First-principles data

HSE06 on r2SCAN geometries predicts that a Zn atom (bonded to 4 O; 2.71 Å from the defect) at an O vacancy with one H 4.2 Å away (charge -1; as H on metal; the missing O was bonded to 4 Zn; the metals nearest to the vacant site are Zn at 1.5 Å, Zn at 1.7 Å, In at 2.1 Å, Zn at 2.7 Å and Zn at 3.3 Å) in amorphous multicomponent oxide with In, Ga and Zn cations in a mole ratio of 1:1:4 (remark: such values missed their lab check; a learned potential made the glass; it may ionize in a larger cell; metals trap two of the electrons, and in HSE06 such forms are almost never as stable as charge +1) has a C_Q (e²qQ/h) of ⁶⁷Zn of 28.3 MHz.
r2SCAN with semicore states predicts that a Zn atom (bonded to 4 O at 1.90 to 2.09 Å) in amorphous Ga-Zn oxide (Ga:Zn = 1:2) (defect-free, quenched sample 3) (remark: such values missed their lab check; a learned potential made the glass) has a C_Q (e²qQ/h) of ⁶⁷Zn of 18.6 MHz.
LAK on r2SCAN geometries predicts that a Zn atom (bonded to 4 O; 2.07 Å from the defect) at an O vacancy (charge +2; the missing O was bonded to 1 Ga and 3 Zn; nearest metals Zn at 1.8 Å, Zn at 2.1 Å, Zn at 2.3 Å, Ga at 2.5 Å and Zn at 3.2 Å) in amorphous Ga-Zn oxide (Ga:Zn = 1:5) (remark: such values missed their lab check; a learned potential made the glass) has a C_Q (e²qQ/h) of ⁶⁷Zn of 35.6 MHz.
DFT (r2SCAN) predicts that a Zn atom (bonded to 4 O; 3.85 Å from the defect) at interstitial H (charge -1; as a hydroxyl; nearest metals In at 2.6 Å, In at 2.6 Å, Zn at 2.8 Å, In at 2.9 Å and Zn at 3.1 Å) in amorphous In-Ga-Zn oxide (In:Ga:Zn = 2:1:2) (remark: such values missed their lab check; a learned potential made the glass; it may ionize in a larger cell; metals trap two of the electrons, and in HSE06 such forms are almost never as stable as charge +1) has a C_Q (e²qQ/h) of ⁶⁷Zn of -24.2 MHz and an electric-field-gradient (EFG) asymmetry η of 0.76.
DFT (r2SCAN) gives a Zn atom (bonded to 4 O; 3.66 Å from the defect) at an O vacancy holding one H (charge -1; as H on metal; the missing O was bonded to 3 In and 1 Zn; nearest metals In at 2.1 Å, In at 2.1 Å, Zn at 2.2 Å, In at 2.6 Å and Zn at 3.7 Å) in amorphous In-Ga-Zn oxide (In:Ga:Zn = 10:1:1) (remark: such values missed their lab check; a learned potential made the glass; it may ionize in a larger cell; metals trap two of the electrons, and in HSE06 such forms are almost never as stable as charge +1) a C_Q (e²qQ/h) of ⁶⁷Zn of 21.0 MHz and an electric-field-gradient (EFG) asymmetry η of 0.68.
DFT (r2SCAN) gives a Zn atom (bonded to 4 O; 3.51 Å from the defect) at an O vacancy (charge +2; the missing O was bonded to 1 In and 3 Zn; nearest metals Zn at 2.0 Å, Zn at 2.2 Å, Zn at 2.5 Å, In at 2.6 Å and In at 3.3 Å) in amorphous In-Zn oxide (In:Zn = 1:5) (remark: such values missed their lab check; a learned potential made the glass) a C_Q (e²qQ/h) of ⁶⁷Zn of 35.8 MHz and an electric-field-gradient (EFG) asymmetry η of 0.50.
HSE06 on r2SCAN geometries predicts that a Zn atom (bonded to 4 O; to 5 O without the defect; 1.99 Å from the defect) at an O vacancy with two H 2.2 and 4.7 Å away (charge +2; as one H on metal and a hydroxyl; the missing O was bonded to 2 In, 1 Ga and 1 Zn; the metals nearest to the vacant site are Zn at 2.0 Å, Ga at 2.1 Å, In at 2.5 Å, In at 2.9 Å and Ga at 3.2 Å) in amorphous In-Ga-Zn oxide (In:Ga:Zn = 1:2:1) (remark: such values missed their lab check; a learned potential made the glass) has a C_Q (e²qQ/h) of ⁶⁷Zn of -14.9 MHz.
LAK on r2SCAN geometries gives a Zn atom (bonded to 4 O; 3.75 Å from the defect) at an O vacancy (charge 0; the missing O was bonded to 2 Ga and 1 Zn; nearest metals Ga at 1.0 Å, Ga at 2.0 Å, Zn at 2.4 Å, Zn at 3.1 Å and Zn at 3.6 Å) in amorphous multicomponent oxide with In, Ga and Zn cations in a mole ratio of 1:3:6 (remark: such values missed their lab check; a learned potential made the glass) a C_Q (e²qQ/h) of ⁶⁷Zn of 18.4 MHz.
DFT (r2SCAN) predicts that a Zn atom (neighbours O at 1.91, 2.03 and 2.05 Å; H at 1.67 Å; nearest metal Zn at 2.84 Å; 1.67 Å from the defect) at interstitial H (charge -1; as H on metal; nearest metals Zn at 1.7 Å, In at 2.1 Å, In at 3.0 Å, Zn at 3.3 Å and In at 3.9 Å) in amorphous In-Zn oxide (In:Zn = 2:1) (remark: such values missed their lab check; a learned potential made the glass; usually not the lowest form at this charge) has a C_Q (e²qQ/h) of ⁶⁷Zn of -19.3 MHz and an electric-field-gradient (EFG) asymmetry η of 0.77.
r2SCAN with semicore states predicts that a Zn atom (bonded to 4 O at 1.91 to 2.07 Å) in amorphous Ga-Zn-O with Ga:Zn = 5:1 (pristine structure from quench run 3) (remark: such values missed their lab check; a learned potential made the glass) has a C_Q (e²qQ/h) of ⁶⁷Zn of -12.9 MHz.
LAK on r2SCAN geometries predicts that a Zn atom (bonded to 3 O and 1 H; to 4 O without the defect; 1.72 Å from the defect) at an O vacancy holding one H (charge +1; as H on metal; the missing O was bonded to 1 In and 3 Zn; nearest metals Zn at 1.9 Å, Zn at 1.9 Å, In at 2.4 Å, Zn at 2.8 Å and In at 3.0 Å) in amorphous In-Zn-O with In:Zn = 1:2 (remark: such values missed their lab check; a learned potential made the glass; includes a lasting rearrangement of the glass) has a C_Q (e²qQ/h) of ⁶⁷Zn of 17.4 MHz.
LAK on r2SCAN geometries gives a Zn atom (bonded to 4 O; 2.84 Å from the defect) at interstitial H (charge -1; as a hydroxyl; nearest metals Ga at 2.4 Å, Ga at 2.8 Å, Zn at 2.8 Å, In at 2.9 Å and In at 3.1 Å) in amorphous multicomponent oxide with In, Ga and Zn cations in a mole ratio of 2:3:1 (remark: such values missed their lab check; a learned potential made the glass; it may ionize in a larger cell; metals trap two of the electrons, and in HSE06 such forms are almost never as stable as charge +1; includes a lasting rearrangement of the glass) a C_Q (e²qQ/h) of ⁶⁷Zn of 18.0 MHz.
HSE06 on r2SCAN geometries gives a Zn atom (bonded to 4 O; 3.42 Å from the defect) at interstitial H (charge -1; as a hydroxyl; nearest metals Zn at 2.4 Å, Zn at 2.7 Å, Zn at 2.7 Å, In at 2.8 Å and In at 2.9 Å) in amorphous In-Zn-O with In:Zn = 1:3 (remark: such values missed their lab check; a learned potential made the glass; it may ionize in a larger cell; metals trap two of the electrons, and in HSE06 such forms are almost never as stable as charge +1; includes a lasting rearrangement of the glass) a C_Q (e²qQ/h) of ⁶⁷Zn of -19.7 MHz.
LAK on r2SCAN geometries predicts that a Zn atom (bonded to 5 O; 3.99 Å from the defect) at an O vacancy (charge 0; the missing O was bonded to 2 Ga and 1 Zn; nearest metals Ga at 1.5 Å, Ga at 1.5 Å, Zn at 2.0 Å, Ga at 2.9 Å and Zn at 3.5 Å) in amorphous multicomponent oxide with In, Ga and Zn cations in a mole ratio of 1:3:2 (remark: such values missed their lab check; a learned potential made the glass) has a C_Q (e²qQ/h) of ⁶⁷Zn of 20.9 MHz.
DFT (r2SCAN) predicts that a Zn atom (with a share of the trapped electrons; neighbours O at 2.00, 2.00, 2.23 and 2.39 Å; nearest metal Ga at 2.33 Å; 2.39 Å from the defect) at interstitial H (charge -1; as a hydroxyl; nearest metals Zn at 2.4 Å, Ga at 2.5 Å, Zn at 2.6 Å, Ga at 2.6 Å and In at 3.1 Å) in amorphous multicomponent oxide with In, Ga and Zn cations in a mole ratio of 1:4:1 (remark: such values missed their lab check; a learned potential made the glass; metals trap two of the electrons, and in HSE06 such forms are almost never as stable as charge +1; includes a lasting rearrangement of the glass) has a C_Q (e²qQ/h) of ⁶⁷Zn of 20.1 MHz and an electric-field-gradient (EFG) asymmetry η of 0.61.
HSE06 on r2SCAN geometries predicts that a Zn atom (bonded to 4 O; to 3 O without the defect; 3.52 Å from the defect) at interstitial H (charge -1; as a hydroxyl; nearest metals Zn at 2.4 Å, Zn at 2.5 Å, Zn at 2.6 Å, Zn at 2.8 Å and In at 3.3 Å) in amorphous In-Zn-O with In:Zn = 1:1 (remark: such values missed their lab check; a learned potential made the glass; it may ionize in a larger cell; metals trap two of the electrons, and in HSE06 such forms are almost never as stable as charge +1) has a C_Q (e²qQ/h) of ⁶⁷Zn of 35.6 MHz.